| compound | symmetry | case | functional | remark | result | measured |
|---|---|---|---|---|---|---|
| Ge3SSeTe | Cm | (010) surface, 6.0 Å film | RPBE | - | electron affinity 4.11 eV | - |
| TaWSe4 | #164 | neutral interstitial hydrogen (H_i), calculated in a cell of 36 atoms | r2SCAN+rVV10 | - | density of states within about 0.4 eV of the Fermi level 0.408 states/eV per atom | - |
| ordered In0.5Ga0.5Sb | - | (11-20)-oriented film, around 9 angstroms thick, outermost antimony swapped out for arsenic | HSE06@PBE | - | electron affinity 3.64 eV | - |
| β-GaAlO3 | - | zinc dopant on a gallium site (ZnGa), on 1 of 6 sublattice sites | GGA-PBEsol | - | largest spin moment on one atom 0.129 μB | - |
| WCoAl (0001) surface | #151 | film thickness 8.5 Å | GGA-PBE | - | density of states within about 0.2 eV of the Fermi level 0.675 states/eV per atom | - |
| ordered In0.5Ga0.5Te | - | freestanding sheet | r²SCAN | - | lattice constant a 4.205 Å; height between the outermost atoms 5.274 Å | - |
| tetragonal rutile vanadium dioxide (1 0 0) surface | - | film thickness 4.6 Å | GGA-PBEsol | - | work function 5.38 eV | VO2 (P21/c): work function = 4.81 eV |
| TiHfCN | #119 | neutral carbon vacancy (VC) (next to 2 Hf and 4 Ti), calculated in a cell of 32 atoms | r²SCAN | - | mean outward shift of the defect site's first shell of neighbours 0.109 Å; largest shift of a host atom 0.126 Å | - |
| ordered In0.2Ga0.8N | #82 | neutral gallium interstitial (Ga_i), calculated in a cell of 30 atoms | LDA | doubtful: the moment doesn't fit the electron count, so bands are partly filled on this k-mesh | net spin moment of the cell 0.765 μB; largest spin moment on one atom 0.079 μB | - |
| ordered Zr0.5Ti0.5Sn0.5Si0.5O4 | #119 | - | GGA-PBE | doubtful: the cell and its end members may not have kept one structure | energy of mixing from Zr2SnSiO8 and Ti2SnSiO8 in the I-4m2 structure 34.92 meV/atom | - |
| ordered CdSe0.5Te0.5 (11-20) surface | #156 | film thickness 6.6 Å | HSE06+D3(BJ) | - | ionization potential 6.08 eV | - |
| SnSSe | #12 | freestanding sheet, 1-layer-thick film | PBE+D3(BJ) | - | cleavage energy 0.33 J/m² | - |
| Cs2ClBr | R-3m | - | GGA-PBE | - | lattice constant a 5.110 Å; lattice constant c 25.09 Å | - |
| NbWS4 | P-6m2 | P substituting for S (next to 3 W), 25% P | PBE+D3(BJ) | - | mean distance from the doped site to its 3 nearest neighbours 2.293 Å; change in volume per atom 0.397 % | - |
| rock-salt hafnium carbide (1 1 0) surface | - | film thickness 13.0 Å | LDA | - | density of states within about 0.2 eV of the Fermi level 0.319 states/eV per atom | - |
| cubic gallium antimonide (1 1 0) surface | - | film thickness 6.6 Å | HSE03 | - | ionization potential 4.87 eV | ionisation energy = 4.76 eV (single crystal, (110) face, photoelectric threshold) |
| MgSn5O6 | #8 | freestanding sheet, 2 monolayers | HSE03 | doubtful | electron affinity 3.13 eV | - |
| Ga2AlNAs2 | I-4m2 | Pb substituting for Ga, 1 in 10 | GGA-PBE | - | calculated gap between filled and empty levels 0.000 eV | - |
| fcc indium | - | neutral interstitial hydrogen (H_i), 27-atom supercell, referenced to the pure elements | SevenNet-0 (machine-learned potential) | - | formation energy 0.73 eV | - |
| niobium carbide | - | (110)-oriented film, around 13 angstroms thick, outermost niobium swapped out for vanadium | RPBE | - | density of states within about 0.2 eV of the Fermi level 0.510 states/eV per atom | - |
| MoRuN2 | #194 | - | PET-OMat-S (machine-learned potential) | without LO-TO splitting | highest zone-center phonon frequency 554 cm⁻¹ | - |
| HfSn5C6 | #157 | - | SCAN | - | mean electron effective mass 0.21 electron masses | - |
| V2NbTe6 | #12 | - | GGA-PBEsol | - | density 7.344 g/cm³; mean distance to the nearest neighbour 2.637 Å; lattice constant a 14.39 Å; lattice constant b 3.539 Å; lattice constant c 9.164 Å; β of the conventional cell 111.4 ° | - |
| ordered InP0.25As0.75 | #38 | - | GGA-PBEsol | - | lattice constant a 4.271 Å; lattice constant b 8.546 Å; lattice constant c 12.07 Å; density 5.392 g/cm³; mean distance to the nearest neighbour 2.595 Å; mean distance from In to its 4 nearest neighbours 2.615 Å | - |